Calculated properties

Cs2Li4BiSb [Pmm2]
functional: DFT-LDA
remark: doubtful: it includes the strain energy of another functional's geometry
formation energy from the elements: -0.58 eV atom⁻¹

K2Sn2PSb [P3m1]
functional: MACE-MPA-0 (machine-learned potential)
remark: without LO-TO splitting
highest optical phonon frequency at Γ: 244 1/cm